Calculated properties

crystal & symmetry & method & width of the hyperbolic frequency range [eV] & mean imaginary dielectric constant ε₂ due to interband transitions at wavelengths of 800 to 2500 nm \\
\hline
Hf2Ni2Ir & P4/mbm & r2SCAN & 0.00 & 38 \\